Simulation summary

## MoNiAl₂ in Fm-3m, +3% biaxial strain parallel to (001), zero out-of-plane strain
MACE-MPA-0 (machine-learned potential) results
strain-induced change in total energy: 23.62 meV/atom
mean biaxial stress (tension positive): 8.651 GPa

## PbO in Pnma, -3% biaxial strain parallel to (100), zero out-of-plane strain
rVV10 results
strain-induced change in total energy: 9.874 meV/atom
mean biaxial stress (tension positive): -3.020 GPa

## wurtzite BP in P6₃mc, uniaxially strained by +1.6% along [0001], zero transverse strain
r2SCAN meta-GGA results
strain-induced change in total energy: 4.196 meV/atom
uniaxial stress σ (positive in tension): 7.303 GPa

## MnCo in Pmma, (001) biaxial strain, ε = -0.5%
PET-OMat-S (machine-learned potential) results
strain-induced change in total energy: 0.649 meV/atom
mean biaxial stress (tension positive): -2.058 GPa

## Ti₄Cr in I4/m, (001) biaxial strain, ε = -3%
CHGNet 0.3.0 (machine-learned potential) results
strain-induced change in total energy: 4.600 meV/atom
mean biaxial stress (tension positive): -1.479 GPa

## Ga2O3 in R3m, -0.5% biaxial strain in the (0001) plane
r2SCAN meta-GGA results
strain-induced change in total energy: 0.912 meV/atom
mean biaxial stress (tension positive): -2.638 GPa

## CsK2InCl6 in R3, +2% biaxial strain in the (0001) plane
DFT (PBEsol) results
strain-induced change in total energy: 1.983 meV/atom
mean biaxial stress (tension positive): 0.465 GPa

## 9R-BaSiO₃, -1.5% uniaxial strain parallel to [1-100]
DFT (PBEsol) results
strain-induced change in total energy: 1.986 meV/atom
uniaxial stress σ (positive in tension): -3.669 GPa

## MgSbO₂F in P2₁/m, -1% uniaxial strain parallel to [001]
r2SCAN+rVV10 results
strain-induced change in total energy: 0.398 meV/atom
uniaxial stress σ (positive in tension): -0.956 GPa

## Mg₂Cd₅STe₆ in R3m, +2.4% biaxial strain parallel to (0001), zero out-of-plane strain
r2SCAN meta-GGA results
strain-induced change in total energy: 10.81 meV/atom
mean biaxial stress (tension positive): 2.055 GPa

## SrAl2C2 in P-3m1, +0.8% biaxial strain in the (0001) plane
DFT (PBEsol) results
strain-induced change in total energy: 1.531 meV/atom
mean biaxial stress (tension positive): 2.331 GPa

## SnGe₄ in Imma, (100) biaxial strain, ε = +1.2%
PET-OMat-S (machine-learned potential) results
strain-induced change in total energy: 2.402 meV/atom
mean biaxial stress (tension positive): 1.249 GPa

## SnTe in R-3m, (0001) biaxial strain, ε = +0.75%
optB88-vdW results
strain-induced change in total energy: 0.729 meV/atom
mean biaxial stress (tension positive): 0.430 GPa

## Rb₂LiRhBr₆ in P-3m1, +3% uniaxial strain parallel to [11-20]
SevenNet-0+D3(BJ) (machine-learned potential) results
strain-induced change in total energy: 1.322 meV/atom
uniaxial stress σ (positive in tension): 0.488 GPa

## NaLa2TaO6 in P21/c, -2.4% biaxial strain in the (010) plane, other dimensions held
SG4 results
strain-induced change in total energy: 13.26 meV/atom
mean biaxial stress (tension positive): -6.510 GPa

## Zn3S2Te in P3m1, -1.5% biaxial strain in the (0001) plane
PET-MAD-S 1.6 (machine-learned potential) results
strain-induced change in total energy: 4.213 meV/atom
mean biaxial stress (tension positive): -2.047 GPa

## CaGe₄O₉ in C2, (010) biaxial strain, ε = -0.5%
DFT (PBEsol) results
strain-induced change in total energy: 0.396 meV/atom
mean biaxial stress (tension positive): -1.049 GPa

## Mg2Cd2ZnTe5 in R3m, +1.12% shear strain between [0001] and [1-100]
DFT (PBEsol) results
strain-induced change in total energy: 0.150 meV/atom
shear component of the stress tensor: 0.131 GPa

## PbGe₈Si₃ in P3m1, applied [1-100]–[11-20] shear of +1.5%
r2SCAN meta-GGA results
strain-induced change in total energy: 0.694 meV/atom
shear component of the stress tensor: 0.722 GPa

## ZnTa2O6 in P42/mnm, +3% uniaxial strain along [001]
DFT (PBEsol) results
strain-induced change in total energy: 8.151 meV/atom
uniaxial stress σ (positive in tension): 7.538 GPa

## H₃SBr in R3m, +1.5% uniaxial strain parallel to [1-100]
PBEsol+D4 results
strain-induced change in total energy: 0.236 meV/atom
uniaxial stress σ (positive in tension): 0.364 GPa

## ScSb₂Se₂S₂Br in C2/m, -1% uniaxial strain parallel to [010]
rVV10 results
strain-induced change in total energy: 0.611 meV/atom
uniaxial stress σ (positive in tension): -0.761 GPa

## CdBe₄S₂Se₃ in Imm2, uniaxially strained by +3% along [010], zero transverse strain
DFT-LDA results
strain-induced change in total energy: 6.635 meV/atom
uniaxial stress σ (positive in tension): 4.144 GPa

## Zn₂TeSe in Cm, (001) biaxial strain, ε = +2.4%
Stillinger-Weber (force field) results
strain-induced change in total energy: 3.800 meV/atom
mean biaxial stress (tension positive): 0.778 GPa